Computed values

## a-InGaZnO4, O atom (bonded to 2 In, 1 Ga and 1 Zn; 2.71 Å from the defect) at an O vacancy holding one H (charge -1; as H on metal; the missing O was bonded to 1 In, 1 Ga and 2 Zn; nearest metals Zn at 1.9 Å, Zn at 2.1 Å, In at 2.7 Å, Ga at 2.7 Å and Zn at 3.1 Å)
r2SCAN meta-GGA results
remark: such values missed their lab check; a learned potential made the glass; metals trap two of the electrons, and in HSE06 such forms are almost never as stable as charge +1
¹⁷O C_Q: -1.23 MHz
EFG asymmetry parameter η: 0.35